Simulation summary

r2SCAN run on GaTi4MgN2 (space group P-6m2, #187) finished: theoretical energy gap = 0.00 eV
r2SCAN+rVV10 shifted to the HSE06 gap run on C8H10N4 (space group P21/c, #14) finished: photon energy at which the direct absorption coefficient reaches 1 μm⁻¹ = 3.98 eV, theoretical excess of the optical onset over the energy gap = 0.09 eV, photon energy at which the direct absorption coefficient reaches 10 μm⁻¹ = 4.02 eV, α_dir(589 nm) = 0.00 per μm, ideal solar cell efficiency η (thickness L = 0.5 μm, direct absorption) = 0.0 %
r2SCAN+rVV10 run on Ba6P3O (space group Cmc21, #36) finished: DOS at the Fermi level = 0.24 per eV per atom
r2SCAN run on Au2Cs3Br (space group P4/mmm, #123) finished: mean atomic volume = 39.6 Å3/atom
r2SCAN run on Hg3GeS2F6 (space group C2/m, #12) finished: enthalpy of formation = -1.71 eV per atom
r2SCAN run on Sm2AlGe6 (space group C2/m) finished: average Bader volume of Sm = 19.4 Å^3, average Bader volume of Al = 8.4 Å^3, average Bader volume of Ge = 23.2 Å^3
r2SCAN run on Al2Zn15Sc2 (space group R-3m, #166) finished: enthalpy of formation = -0.21 eV per atom
r2SCAN+rVV10 run on NpOI (space group P4/nmm, #129) finished: Np 6d electron count per atom (filled states) = 1.3, Np 6d-band center vs. VBM (occupied states) = -5.02 eV, Np 5f electron count per atom (filled states) = 4.2, Np 5f-band center vs. VBM (occupied states) = -0.41 eV, O 2p electron count per atom (filled states) = 4.7, O 2p-band center vs. VBM (occupied states) = -5.22 eV